[MACE-MPA-0 (machine-learned potential)] HgMg2SSe2 (Imm2): lowest optical-branch frequency at the BZ center (negative for an imaginary mode) = 33.11 1/cm
[GGA-PBE] tetragonal PTO, (001)-plane biaxial strain: +0.5% (remark: without LO-TO splitting): top zone-centre optical mode = 748 1/cm; vs experimental value: unstrained PbTiO3 (tetragonal, P4mm): highest zone-centre phonon 794 cm⁻¹ (single crystal, A1(LO3) mode, Raman)
[PET-OMAD-S (machine-learned potential)] Ga4PBi2Sb (I-42m): bulk modulus B0 = 50 GPa
[SevenNet-l3i5 (machine-learned potential)] NbFeSb (niobium iron antimonide) (F4̄3m): Hill-averaged shear modulus GH = 63.95 GPa, E_Hill = 170.8 GPa, elastic stiffness constant C11 = 282.6 GPa, elastic stiffness constant C12 = 118.3 GPa, elastic stiffness constant C44 = 54.05 GPa, Poisson's ratio νH in the Hill approximation = 0.336
[HSE06@PBE] defect chalcopyrite CdGa2Se4 (I-4): computed Eg (direct) = 2.276 eV; vs experimental value: smallest direct gap 2.43 eV (direct, optical absorption)
[PBE+U] Bi2Mn2Ga2O9 (Pbam): net spin moment = 0.00 μB per atom
[LDA] LiNiSn₂ (P3̄m1) (remark: doubtful: it includes the strain energy of another functional's geometry): formation energy per atom = -0.26 eV/atom
[SCAN] H₄PbZn (P4/mmm) (remark: doubtful: it includes the strain energy of another functional's geometry): formation energy per atom = 0.55 eV/atom
[GGA-PBE] SrHfO₃ (strontium hafnate) (P4/mbm), (110)-plane biaxial strain: -4.5%: computed VBM–CBM gap = 3.61 eV; vs experimental value: unstrained SrHfO3 (cubic perovskite, Pm-3m): band gap 6.1 eV
[HSE06@PBE] GeO₂ (germania) (C2/c), +1% (001) biaxial strain, out-of-plane dimension fixed: computed VBM–CBM gap = 5.44 eV; vs experimental value: unstrained GeO2 (amorphous): optical gap 5.63 eV
[PET-MAD-S 1.6 (machine-learned potential)] In3Cu5O4 (Pm), at 6 GPa: volume per atom = 13.7 A^3/atom
[HSE06@PBE] AlGaN₂ (P3m1), +2.25% (0001) biaxial strain, out-of-plane dimension fixed: computed VBM–CBM gap = 3.62 eV
[SCAN] CsCu₂I₃ (Cmcm): computed VBM–CBM gap = 2.53 eV
[PET-MAD-S 1.6 (machine-learned potential)] BiCl₆Cs₂Cu (P4/mmm): elastic stiffness constant C44 = 11.63 GPa
[AM05] ZrN (zirconium mononitride) (Fm3̄m), in the unit cell of TiN: elastic stiffness constant C44 = 126.2 GPa
[PW91] PbS₄Zn₃ (P3m1): electron effective mass m* = 0.67 m_e